Simulation summary

## ZnCa5O6 (C2/m, No. 12)
a fit to the RPA's screening (on r2SCAN's bands) results
screening parameter: 1.43 Å⁻¹

## InCd2NaS4 (R32, No. 155), start: HSE06
GW (G0W0 from HSE06) results
calculated band gap: 3.48 eV

## FeMg2H6(111) (Fm-3m, No. 225), spin-paired calculation
r2SCAN meta-GGA results
surface energy per unit area: 0.64 J m-2

## NbMoO2 (P21)
r2SCAN meta-GGA results
magnetic moment per atom: 0.00 μB per atom

## Co2BaO4 (Cmc21, No. 36)
r2SCAN meta-GGA results
formation enthalpy: -1.78 eV per atom

## Co9MnLu6Si2 (P-3m1, No. 164)
r2SCAN meta-GGA results
magnetic moment per atom: 0.53 μB per atom

## TiRu2O6 (Cmmm)
r2SCAN meta-GGA results
magnetic moment per atom: 0.00 μB per atom

## orthorhombic NiLuO3
HSE06 hybrid DFT results
calculated band gap: 0.00 eV

## B2 CuSc
r2SCAN meta-GGA results
magnetic moment per atom: 0.00 μB per atom

## MoNbBa2O6 (Fm-3m, No. 225)
r2SCAN meta-GGA results
mass per unit volume: 6.76 g/cm3

## Zn4IrC3 (P-1, No. 2)
r2SCAN meta-GGA results
formation enthalpy: -0.06 eV per atom

## V2In2Te5 (P63/mmc, No. 194)
r2SCAN+rVV10 results
formation enthalpy: -0.35 eV per atom